TaAt$_4$ in C2/m, $\mathrm{S_{At}}$ (site 3 of 3), 1/24 substitution; r2SCAN+D3(BJ); lattice constant a 13.78 Å; lattice constant b 7.757 Å; lattice constant c 9.671 Å; mean distance from the doped site to its nearest neighbour 2.165 Å; change in volume per atom -0.984 %
beta-molybdenum monoboride, $\mathrm{Au_{Mo}}$, Au doping level: 12.5%; r²SCAN; lattice constant a 3.224 Å; lattice constant b 8.498 Å; lattice constant c 3.070 Å; mean distance from the doped site to its 7 nearest neighbours 2.450 Å; change in volume per atom 2.104 %
MgCu2SiS3Se in Cm, Cl substituting for S (site 1 of 2), 1 in 15; HSE06; lattice constant a 5.478 Å; lattice constant b 5.476 Å; lattice constant c 6.648 Å; mean distance from the doped site to its 4 nearest neighbours 2.561 Å; change in volume per atom 1.574 %
La$_3$PdGa$_3$Ge$_2$ in P$\bar{6}$2m, $\mathrm{Bi_{Ge}}$, Bi doping level: 25%; r²SCAN; lattice constant a 7.442 Å; lattice constant c 4.446 Å; mean distance from the doped site to its 9 nearest neighbours 3.216 Å; change in volume per atom 3.971 %
Pt2Al in Pnma, Zn substituting for Al, 1 in 8; r²SCAN; lattice constant a 5.417 Å; lattice constant b 4.079 Å; lattice constant c 7.922 Å; mean distance from the doped site to its 10 nearest neighbours 2.690 Å; change in volume per atom -0.040 %
Hf$_5$Sn$_4$ in P6$_3$/mcm, $\mathrm{Ga_{Sn}}$ (8-fold site), 1/16 substitution; r²SCAN; lattice constant a 8.694 Å; lattice constant c 5.869 Å; mean distance from the doped site to its 8 nearest neighbours 2.790 Å; change in volume per atom -1.070 %
TiIrCoSi in F$\bar{4}$3m; r²SCAN (remark: not the ground state); lattice constant a 5.933 Å; density 10.40 g/cm³; mean distance to the nearest neighbour 2.569 Å; shortest distance between two atoms 2.569 Å
Ba$_2$AlSbO$_6$ in Fm$\bar{3}$m, $\mathrm{Zn_{Al}}$, 1/4 substitution; r²SCAN; lattice constant a 8.029 Å; mean distance from the doped site to its 6 nearest neighbours 2.079 Å; change in volume per atom 2.333 %
K$_2$AuP in Cmcm, $\mathrm{Bi_{P}}$, 1/8 substitution; r²SCAN; lattice constant a 9.892 Å; lattice constant b 7.407 Å; lattice constant c 6.372 Å; mean distance from the doped site to its 2 nearest neighbours 2.731 Å; change in volume per atom 4.021 %
Ag$_5$Bi$_2$O$_6$ in P$\bar{3}$1m, $\mathrm{Cu_{Ag}}$ (3-fold site), 1/15 substitution; r²SCAN; lattice constant a 6.053 Å; lattice constant c 6.440 Å; mean distance from the doped site to its 3 nearest neighbours 1.896 Å; change in volume per atom -0.990 %
MoAl$_5$ in R$\bar{3}$c, $\mathrm{Fe_{Al}}$ (next to 9 Al and 3 Mo), Fe doping level: 10%; PBEsol; lattice constant a 4.842 Å; lattice constant c 26.00 Å; mean distance from the doped site to its 12 nearest neighbours 2.716 Å; change in volume per atom -3.398 %
YAgIn$_5$ in P4/mmm; r²SCAN; lattice constant a 4.813 Å; lattice constant c 7.423 Å
Ba$_2$AuInO$_4$ in P4/mmm, $\mathrm{Co_{Au}}$, 1/4 substitution; r²SCAN; lattice constant a 4.164 Å; lattice constant c 8.425 Å; mean distance from the doped site to its 2 nearest neighbours 1.764 Å; change in volume per atom -1.028 %
Ta2AlC MAX phase in P63/mmc, Ni substituting for Al, 1 in 8; r²SCAN; lattice constant a 3.076 Å; lattice constant c 13.87 Å; mean distance from the doped site to its 12 nearest neighbours 2.944 Å; change in volume per atom -0.513 %
La3GeS2 in P-3m1, Si substituting for Ge, 1 in 4; r²SCAN; lattice constant a 4.298 Å; lattice constant c 10.35 Å; mean distance from the doped site to its 6 nearest neighbours 3.011 Å; change in volume per atom -0.089 %
LaPd$_4$Sn$_2$ in P4$_2$/mnm; PBEsol; lattice constant a 8.001 Å; lattice constant c 4.227 Å; density 9.844 g/cm³; mean distance to the nearest neighbour 2.737 Å; shortest distance between two atoms 2.662 Å